DFT results

Crystal & Space group & Theory & Cell volume per atom [Å^3/atom] \\
\hline
BaNb2WSe6 & R32 & r2SCAN+rVV10 & 25.2 \\
trigonal Ca$_2$RuBr$_6$ & P$\bar{3}$1m & r2SCAN & 28.1 \\
Sc3WC4 & Immm & r2SCAN & 11.9 \\
Cs2PdI4 & P4/mmm, tetragonal & r2SCAN+rVV10 & 49.0 \\